Computed values

The ligand transfer F* + Al(CH3)3 → CH3* + AlF(CH3)2, which hands CH3 to the added Al atom (originally bonded to 5 F) on α-AlF3(01-12) decorated with a single added AlF3 unit (1.92 nm² supercell) was studied in r²SCAN+rVV10, where its length of the new C-Al bond in the product equals 1.91 Å.
Within HSE06, H substituting for N in wurtzite AlN (charge state +2) is found to have an on-site force constant of H (softest direction) of 2.7 eV/Å², an on-site force constant of H (intermediate direction) of 3.1 eV/Å² and an on-site force constant of H (stiffest direction) of 3.1 eV/Å².
Within HSE06-D3(BJ) on r²SCAN+rVV10 geometries, a bilayer of α-In2Se3-type In2S3 (fourfold side down) in AbBcA CbBaC stacking (bottom-up stacking notation, uppercase anions) (remark: not checked against measurements; a layer's own planes slip at some shifts, so it may keep its form only by symmetry; sensitive to the layer spacing, which this method didn't relax) is found to have an energy relative to AbBcA BaAcB stacking of 0.11 meV per unit cell.
the transition state of the gas-phase silylation Ni(CH2CHCH2)2 + Si2H6 → Ni(CH2CHCH2)(SiH3) + SiH3CH2CHCH2 (singlet path) was studied in ωB97X-D3(BJ), where its Si-C distance (forming bond) equals 2.11 Å and its Si-C Mayer bond order (forming bond) equals 0.71.
Within r2SCAN, an In atom (bonded to 6 O; 2.88 Å from the defect) at interstitial H (charge -1; as a hydroxyl; nearest metals In at 2.6 Å, In at 2.7 Å, In at 2.8 Å, In at 2.9 Å and In at 2.9 Å) in a-In-Zn-O (cation ratio In:Zn = 5:1) (remark: such values missed their lab check, which had only other elements; a learned potential made the glass; it may ionize in a larger cell; metals trap two of the electrons, and in HSE06 such forms are almost never as stable as charge +1; includes a lasting rearrangement of the glass) is found to have a quadrupole coupling C_Q of ¹¹⁵In of 202 MHz and a field-gradient asymmetry η of 0.36.
Within RPBE//rev-vdW-DF2, Al(CH3)3 adsorbed on Al-terminated RuAl(100) precovered with 2.5 acac per nm² (1.61 nm² cell, acac: acetylacetonate) (remark: the same calculation in rev-vdW-DF2 missed its lab check on clean surfaces) is found to have an adsorption energy (negative if bound) of 0.17 eV.
Within HISS, Se on O's site in InGaZnO4 in P2/m (with its cations ordered, on the O site with 1 Ga + 3 In neighbours at a mean 2.15 Å, net spin 0 μB at charge +6 and 1 μB at charge +5, in a metastable form at charge +6) (remark: it has rearranged away from the named sites; the same atoms are lower as another defect; one charge is never the lowest (negative U); an unsure charge correction; from an extrapolated curve; such values missed their lab check) is found to have a relaxation energy (charge +5, from the geometry of charge +6) of 2.64 eV.
Within HSE06-D3//r²SCAN+rVV10, ZrCp(NMe2)3 adsorbed on Si(100)-(2×1), with one H on each dimer atom (not dissociated, surface concentration 0.85E14 cm-2) (remark: not checked against measurements) is found to have an adsorption energy (negative if bound) of -0.82 eV.
Si substituting for Zr adjacent to the O self-interstitial in monoclinic ZrO2 in #14 (most stable geometry for each charge state) was studied in r2SCAN (remark: not checked against measurements), where its relaxation volume (charge 0) equals 0.2 Å³, its slope of the formation energy with tensile biaxial strain in the (001) plane (charge 0) equals 39 meV/% and its slope of the formation energy with tensile strain under uniaxial stress along [100] (charge 0) equals -16 meV/%.
Within r2SCAN, an O atom (bonded to 3 In; to 3 In and 1 Ga without the defect; 3.67 Å from the defect) at interstitial H (charge -1; as a hydroxyl; nearest metals In at 2.5 Å, Zn at 2.6 Å, In at 2.7 Å, In at 2.7 Å and In at 3.0 Å) in amorphous oxide with a metal composition of In:Ga:Zn = 4:1:1 (remark: such values missed their lab check; a learned potential made the glass; it may ionize in a larger cell; metals trap two of the electrons, and in HSE06 such forms are almost never as stable as charge +1) is found to have a quadrupole coupling C_Q of ¹⁷O of 5.11 MHz and a field-gradient asymmetry η of 0.58.
the reaction SiHOC(CH3)(CHC(CH3)(O))* → acac* + SiH* on Co/Si-terminated CoSi(100) (acac: acetylacetonate) was studied in r²SCAN+rVV10//rev-vdW-DF2 (remark: not checked against measurements; the slab's lower magnetic state isn't used), where its reaction energy (each species adsorbed separately) equals 0.43 eV.
RhCl3 + SiCl2 → Rh(SiCl3)Cl2 (insertion, gas phase) was studied in ωB97X-D3(BJ) (remark: a ground state's spin is unsure), where its Hirshfeld charge on the Rh in the product equals 0.35 e and its Hirshfeld charge on the Si in the product equals 0.23 e.
Within r²SCAN+rVV10, the reaction Hf(NEtMe)4 → Hf(NEtMe)3* + NEtMe* (Hf(NEtMe)4 = tetrakis(ethylmethylamido)hafnium) at a full inhibitor layer of 3-hexyne (bound by hexyne → C6H9* + ½ H2; 2.7 per nm²), less one molecule per cell, on bare Cu(111) (1.48 nm² cell) (remark: not checked against measurements; the inhibitors move aside, over an unknown barrier) is found to have a transition-state energy (relative to the separated reactants) of 1.10 eV, an activation barrier (from the adsorbed state) of 2.18 eV, a shift of the transition-state energy by the inhibitor (inhibited less uninhibited surface, each at its best site) of 2.62 eV and a reaction energy (from the separated reactants to the adsorbed products) of 0.40 eV.
an adsorption layer of NO on the (10-11) facet of hexagonal MoSi2 with silicon termination (supercell area of 1.07 nm²) was studied in RPBE//rev-vdW-DF2 (remark: not checked against measurements; the surface itself rearranges; at best metastable in rev-vdW-DF2; a structure isn't fully relaxed), where its mean adsorption energy per adsorbate (negative if bound) (10.3 per nm²) equals -0.88 eV.
SiH(NMe2)3 adsorbed on bare NiAl(110) (coverage 1.08 per nm², reacted: split into SiC6H18N3 (on Al and Ni) and H (on Ni), 1 Si-H bond opened) was studied in rev-vdW-DF2 (remark: the same calculation in r2SCAN+rVV10 missed its lab check; other products may be lower), where its reactive adsorption energy from the gas (negative if exothermic) equals -1.93 eV.
Within r²SCAN+rVV10, a neutral As atom on Si's site in clean phosphorus-terminated silicon (001) surface, 2×1 (2.36 nm² supercell) is found to have a mean length of the As atom's bonds to the host (in the second atomic layer) of 2.52 Å, a mean length of the As atom's bonds to the host (in the third atomic layer (between the dimer rows)) of 2.50 Å, a mean length of the As atom's bonds to the host (in the third atomic layer (under a dimer row)) of 2.37 Å, a mean length of the As atom's bonds to the host (in the fourth atomic layer (between the dimer rows)) of 2.46 Å, a mean length of the As atom's bonds to the host (in the fourth atomic layer (under a dimer row)) of 2.38 Å and a mean length of the As atom's bonds to the host (in the sixth atomic layer) of 2.43 Å.
interstitial H in amorphous In-Ga-Zn-O with an In:Ga:Zn atomic ratio of 2:3:1 (site-averaged) was studied in HSE06 (relaxed in HSE06) (remark: a learned potential made the glass; not checked against measurements; some of its traps are shallow in r2SCAN, and may ionise in a larger cell), where its energy as a hydroxyl beside two trapped electrons less that as a hydride (charge -1) equals -0.35 eV.
monoclinic (P21/c) Hf0.5Zr0.5O2 with Ca on 3.12% of the cation sites and compensating vacancies on 1.56% of the O sites (clamped to the polar phase's (001) plane at -2% biaxial strain, in its own lowest orientation, one quasi-random Zr16Hf15CaO63 cell) was studied in r²SCAN+rVV10 (remark: not checked against measurements), where its energy relative to the polar Pca21 film equals -20.6 meV per formula unit.
The reaction RuO4 → RuO3* + O* at a full inhibitor layer of 1,3-dimethylimidazol-2-ylidene (bound by IMe → C5H7N2* + ½ H2; 3.4 per nm²) on bare TiN(100) (1.78 nm² cell) was studied in r²SCAN+rVV10 (remark: not checked against measurements; from a constrained structure, not a true saddle; its electronic state is in doubt; other bonds change too), where its transition-state energy (relative to the separated reactants) equals -5.73 eV and its shift of the transition-state energy by the inhibitor (inhibited less uninhibited surface, each at its best site) equals 1.25 eV.
Within HSE06, missing O atom with H added, near the boundary of amorphous HfO2 on amorphous In2O3 (z = 0.0 Å into amorphous HfO2, with z = 0 at interface 1) (remark: one site in one model; shallow levels aren't counted; the passivant doesn't stay bonded at the defect; includes a wider rearrangement of the stack; its depth differs with its charge) is found to have a stable charge across the gap of amorphous In2O3 of 3 e.
gaseous GaMeF2⁺ (doublet, cation of: difluoro(methyl)gallium) was studied in ωB97X-D3(BJ), where its zero-point energy equals 1.030 eV, its lowest harmonic wavenumber equals 67 cm-1 and its highest harmonic wavenumber equals 3233 cm-1.
the gas-phase dissociative ionization e⁻ + ZnMe(iBu) → Zn(iBu) + CH3⁺ + 2 e⁻ was studied in ωB97M-V//ωB97X-D3(BJ) (remark: not checked against measurements), where its thermochemical threshold energy at 0 K equals 12.87 eV.
the gas-phase abstraction Ru(EtCp)(dmpd) + CH3 → Ru(CH3C(CH2)CHC(CH2)CH2)(EtCp) + CH4 (dmpd: 2,4-dimethylpentadienyl) was studied in PW6B95-D3(BJ)//ωB97X-D3(BJ) (remark: the same calculation in ωB97M-V missed its lab check on activation energies), where its activation enthalpy at 298 K (from separated reactants, doublet path) equals 31.5 kJ/mol.
Within RPBE//r²SCAN+rVV10, the reaction O-Hf(NEt2)3* + H2O + H2O → O-Hf(NEt2)2(OH)* + HNEt2 + H2O (co-reactant's ligand exchange; following O-H* + Hf(NEt2)4 → O-Hf(NEt2)3* + HNEt2; the grafted Hf is bonded to one O and one OH of the surface) on α-cristobalite SiO2(101) surface with a single-silanol density of 4.9 nm⁻² (1.63 nm² supercell) (remark: not checked against measurements; other bonds change too) is found to have a reaction energy (from the separated reactants to the separated products) of -1.88 eV, a reaction energy (from the separated reactants to the adsorbed products, before desorption) of -1.33 eV and a desorption energy of both gaseous products of -0.55 eV.